MeSH adsorbed on amorphous HfO2 with 6.7 OH per nm², coverage 0.84 × 10¹⁴ cm⁻², molecular state by r2SCAN+rVV10 (remark: one small patch, and a learned potential made the glass) => Bader net charge on the adsorbed molecule or its fragments 0.03 e, vacuum level shift upon adsorption -0.11 eV
underdense amorphous InGaZnO<sub>4</sub> of density 5.53 g/cm³, O atom (neighbours Ga at 1.81 Å (which has 4 O), Zn at 1.95 Å (5 O), In at 2.16 Å (5 O); 3.08 Å from the defect) at an O vacancy holding one H (charge +1; as H on metal; the missing O was bonded to 2 In, 1 Ga and 1 Zn; nearest metals Ga at 1.8 Å, In at 2.2 Å, In at 2.6 Å, Zn at 3.6 Å and Zn at 3.7 Å) by LAK on r2SCAN geometries (remark: such values missed their lab check; a learned potential made the glass; includes a lasting rearrangement of the glass) => ¹⁷O quadrupole coupling constant (C_Q) 4.82 MHz, quadrupolar asymmetry parameter η<sub>Q</sub> 0.82
surface reaction Ir(CH<sub>2</sub>CHCH<sub>2</sub>)* + O* ⟶ Ir(CH<sub>2</sub>CHCH)* + OH* on the Ir(111) slab by rev-vdW-DF2 => r(C···H) of the scissile bond in the transition structure 1.37 angstrom, transition-state H–O distance for the bond being formed 1.28 angstrom, magnitude of the imaginary vibrational wavenumber at the saddle point, slab kept rigid 1527 cm^-1, net Bader charge of the adsorbate at the transition state -0.60 e, zero-point energy contribution to the forward activation barrier -0.16 eV
orthorhombic tritantalum pentanitride, interstitial Al (Al<sub>i</sub>) by HSE06 + a hydrogenic model with r2SCAN's band mass (remark: a lower state may be missing; this method missed its lab check) => triple donor level (+3/+2) above E<sub>v</sub> 2.24 eV, triple donor level (+3/+2) below E<sub>c</sub> 0.03 eV, double donor level (+2/+1) above E<sub>v</sub> 2.26 eV, double donor level (+2/+1) below E<sub>c</sub> 0.01 eV, donor level (+1/0) above E<sub>v</sub> 2.27 eV, donor level (+1/0) below E<sub>c</sub> 0.00 eV
α-cristobalite SiO2(101) with 4.9 single silanols per nm², O atom (in C4H10AlO4; bonded to 2 O) of the adsorbed product of the step O-AlMe(OiPr)* + O3 → O-Al(OiPr)(OOOMe)* (earlier: AlMe2(OiPr) monomer binds at O-H and loses Me as CH4), coverage 0.61 per nm² by r2SCAN ΔSCF on r2SCAN+rVV10 geometries (remark: not checked against measurements; the product may have lower forms) => initial-state part of the O 1s shift (relative to O bonded to 2 O in gaseous O3) -4.46 eV
perovskite KNbO3, (001) film at +3% biaxial strain, space group Amm2, pseudocubic axes a ≤ b by DFT-PBEsol (remark: the same calculation in r2SCAN+rVV10 missed its lab check; the cell is polar, so this may be a frozen ferroelectric's response; r2SCAN+rVV10 missed a lab check of how strain shifts anatase's soft mode) => soft phonon frequency for polarization along a 296 cm^-1, polar soft-mode frequency ω<sub>SM</sub> along b 296 cm^-1, wavenumber of the soft transverse optical phonon polarised along c 195 cm^-1, relative weight of the soft mode in the phonon part of the permittivity (E ∥ a) 0.34, relative weight of the soft mode in the phonon part of the permittivity (E ∥ b) 0.34, soft-mode share of the c-axis lattice permittivity 0.92
ring opening of adsorbed cyclo[BBB] to adsorbed BBB on Mo(321) by optB88-vdW//rev-vdW-DF2 (remark: the same calculation in rev-vdW-DF2 missed its lab check) => intrinsic activation energy of the surface step, from the adsorbed reactant 0.20 eV
one added water molecule (whole or as two hydroxyls) in amorphous Ga-Zn oxide (Ga:Zn = 5:1), at a site beside a void where it rests at charge 0 as two hydroxyls, with O bonded to Ga at 1.93 Å, Ga at 2.10 Å, and O bonded to Ga at 1.90 Å, Ga at 1.97 Å by HSE06 (relaxed in HSE06) (remark: a learned potential made the glass; not checked against measurements, and a related check on crystals missed; one site in one model) => relative energy of the two-OH form (intact molecule taken as zero) -0.03 eV
aqueous conversion of [TeF(OH)3(H2O)] (square pyramidal, singlet) to [TeF(OH)3(H2O)2] (octahedral, singlet), H₂O(l) used to balance the equation by ωB97M-V/SMD//B3LYP-D4 with 12 explicit outer waters and a learned potential's vibrations (remark: not checked against measurements; unsure by about 10 kJ/mol) => standard Gibbs free energy change at 25 °C 21.0 kJ/mol
argon–scandium neutral-atom pair in isolation, lowest electronic state found, relative to the separated-atom limit by scalar-relativistic LDA (remark: not checked against measurements) => interaction energy at a separation of 1.1 Å 58.76 eV, interaction energy at a separation of 1.2 Å 40.59 eV, interaction energy at a separation of 1.3 Å 28.07 eV, interaction energy at a separation of 1.4 Å 19.36 eV, interaction energy at a separation of 1.5 Å 13.21 eV, interaction energy at a separation of 1.6 Å 8.893 eV
polar orthorhombic (Pca21) ZrO2 with Y on 12.5% of the cation sites and W on 6.25% of the cation sites, stress-free, one quasi-random Zr26Y4W2O64 cell by r2SCAN+rVV10 => volumetric mass density 6.202 g/cm^3, effective polar phonon frequency 292 cm^-1
tetragonal rutile stannic oxide, interstitial Mn (Mn<sub>i</sub>) by DD-RSH-CAM (remark: a lower state may be missing; this method missed its lab check on levels) => zero-phonon line energy E<sub>ZPL</sub> for capture of a hole by the defect with charge +2 2.56 eV, structural relaxation energy after a defect of charge +2 captures a hole 1.43 eV, average phonon energy ⟨ħω⟩ for hole trapping at a defect of charge +2 68 meV, lower bound on the HR factor for hole capture at charge +2 21.0, classical barrier for nonradiative hole capture in charge state +2 0.22 eV, E<sub>em</sub> (radiative h⁺ capture, initial charge +2) 1.13 eV
N out-diffusion at Si-terminated NiSi<sub>2</sub>(111), N areal density 2.0 nm⁻², from the energetically preferred site 2.58–5.16 Å below the surface to that in the top 2.58 Å by BEEF-vdW + harmonic transition-state theory on rescaled rev-vdW-DF2 geometries and vibrations (remark: not checked against measurements; a whole plane shifted sideways, so it may depend on the slab's size; a lower minimum on the inner side makes the barrier from there higher) => log10 k (k in s⁻¹) at 200 °C 8.7, log10 k (k in s⁻¹) at 300 °C 9.4, log10 k (k in s⁻¹) at 400 °C 10.0
an isolated pair of neutral Fe and Lu atoms, lowest electronic state found, classical scattering by the repulsive part of the potential, by centre-of-mass energy by scalar-relativistic PBE0 (remark: not checked against measurements) => diffusion cross section at 100 eV 3.78 Å², diffusion cross section at 300 eV 2.51 Å², diffusion cross section at 1000 eV 1.49 Å², diffusion cross section at 3000 eV 0.828 Å²
a-Al<sub>2</sub>O<sub>3</sub> (7.2 OH/nm²), W(CO)6 adsorbed, simulation cell cross-section 1.11 nm² by transition-state theory on optB88-vdW//r2SCAN+rVV10 (remark: not checked against measurements; includes a surface proton's move; one patch of a glass that a learned potential made; the slab has a lower form) => activation energy of non-dissociative desorption at 250 °C (Arrhenius) 0.74 eV, log10 of the first-order rate constant for molecular desorption in s⁻¹ at 150 °C 8.4, log10 of the first-order rate constant for molecular desorption in s⁻¹ at 250 °C 10.1, log10 of the first-order rate constant for molecular desorption in s⁻¹ at 350 °C 11.3, log10 of the first-order rate constant for molecular desorption in s⁻¹ at 450 °C 12.1
pristine Ru(0001), reaction RuCp2 → C10H9Ru* + H* (by C-H scission; RuCp2 = bis(cyclopentadienyl)ruthenium) at a full inhibitor layer of (dimethylamino)trimethylsilane (bound by SiMe3(NMe2) → SiC5H14N* + ½ H2; 1.9 per nm²), simulation cell cross-section 1.57 nm² by r2SCAN+rVV10 (remark: not checked against measurements; an unconfirmed saddle; the inhibitors move aside, over an unknown barrier) => E<sub>TS</sub> relative to the separated reactants -0.45 eV, E<sub>a</sub> from the adsorbed state 0.10 eV, shift of the transition-state energy by the inhibitor, inhibited less uninhibited surface, each at its best site 1.62 eV